Computed values

r2SCAN+rVV10 predicts that Ta2V3Ru (P-3m1) (remark: 51% if the elements aren't told apart) has a fractional area of the dominant set of symmetry-equivalent faces on the Wulff polyhedron of 27 %.
r²SCAN predicts that Fe₃Co₄Si (I-4m2) (remark: 57% if the elements aren't told apart) has a fractional area of the dominant set of symmetry-equivalent faces on the Wulff polyhedron of 34 %.
r²SCAN gives Y₄HfN₅ (I4) (remark: 100% if the elements aren't told apart) a fractional area of the dominant set of symmetry-equivalent faces on the Wulff polyhedron of 66 %.
r2SCAN+rVV10 gives Fe₇Al (I4/mmm) (remark: 27% if the elements aren't told apart) a fractional area of the dominant set of symmetry-equivalent faces on the Wulff polyhedron of 17 %.
r2SCAN+U+rVV10 predicts that ZnMnCl₄ (R-3m) (face: (0 0 1)) has a fractional area of the dominant set of symmetry-equivalent faces on the Wulff polyhedron of 45 %, a Wulff shape flatness of 2.777, an elongation of the Wulff shape of 1, a sphericity (Wulff construction) of 0.80 and a proportion of the equilibrium crystal habit covered by {001} faces of 45 %.
r²SCAN gives PbY5Te4 (I4/m) (remark: 99% if the elements aren't told apart) a fractional area of the dominant set of symmetry-equivalent faces on the Wulff polyhedron of 66 %.
r²SCAN predicts that Fe₅IrSi₂ (P-4m2) (remark: 49% if the elements aren't told apart) has a fractional area of the dominant set of symmetry-equivalent faces on the Wulff polyhedron of 29 %.
r2SCAN+rVV10 gives Mg₄AgIn₇ (C2/m) (remark: 71% if the elements aren't told apart) a fractional area of the dominant set of symmetry-equivalent faces on the Wulff polyhedron of 39 %.
r²SCAN predicts that TiCu₃Al (Cmcm) (remark: 39% if the elements aren't told apart) has a fractional area of the dominant set of symmetry-equivalent faces on the Wulff polyhedron of 23 %.
r²SCAN predicts that Ca₅(BO₃)₃F (Cm) has a fractional area of the dominant set of symmetry-equivalent faces on the Wulff polyhedron of 36 %.
r²SCAN predicts that Er₅P₄Se (Immm) (remark: 96% if the elements aren't told apart) has a fractional area of the dominant set of symmetry-equivalent faces on the Wulff polyhedron of 61 %.
r²SCAN gives Ni₂Ir (Immm) (remark: 63% if the elements aren't told apart) a fractional area of the dominant set of symmetry-equivalent faces on the Wulff polyhedron of 35.1 %.